{"formula": "Ga6PSb5", "sg": "P1, triclinic", "case": "neutral Ga_{Sb} center (site 5 of 5), 24-atom supercell, elemental reference states", "xc": "PBE+D3(BJ)", "remark": "doubtful: it includes the strain energy of another functional's geometry", "formation energy [eV]": 0.88}
{"formula": "antifluorite Li2S(111)", "sg": "Fm-3m, cubic", "case": "film thickness 16.4 Å", "xc": "PBEsol", "surface energy [J/m²]": 0.38}